DFT results

Task: estimate the r2SCAN's bands fitted to HSE06's (with spin-orbit coupling) result for CuScTe2 (P3m1) (temperature: 600, bands: hse06, doping: 20).
Answer: E_g used (HSE06+SOC, < 0 for band overlap) 0.56 eV

Task: estimate the r2SCAN's bands fitted to HSE06's (with spin-orbit coupling) result for BiTeI (Pnma) (temperature: 600, bands: hse06, doping: 20).
Answer: E_g used (HSE06+SOC, < 0 for band overlap) 0.80 eV

Task: estimate the r2SCAN's bands fitted to HSE06's (with spin-orbit coupling) result for CsNbN2 (Fd-3m, cubic) (temperature: 600, bands: hse06, doping: 21).
Answer: E_g used (HSE06+SOC, < 0 for band overlap) 2.58 eV

Task: estimate the r2SCAN's bands fitted to HSE06's (with spin-orbit coupling) result for Li4SrSb2 (P63/mmc, hexagonal) (temperature: 600, bands: hse06, doping: 20).
Answer: E_g used (HSE06+SOC, < 0 for band overlap) 0.90 eV

Task: estimate the r2SCAN's bands fitted to HSE06's (with spin-orbit coupling) result for wurtzite CuH.
Answer: E_g used (HSE06+SOC, < 0 for band overlap) 1.45 eV

Task: estimate the r2SCAN's bands fitted to HSE06's (with spin-orbit coupling) result for Sr2PdH4 (I4/mmm) (temperature: 600, bands: hse06, doping: 20).
Answer: E_g used (HSE06+SOC, < 0 for band overlap) 1.29 eV

Q: What does r2SCAN's bands fitted to HSE06's (with spin-orbit coupling) give for Ba2TiSnO6 (Fm-3m, cubic) (temperature: 600, bands: hse06, doping: 21)?
A: The E_g used (HSE06+SOC, < 0 for band overlap) is 4.48 eV.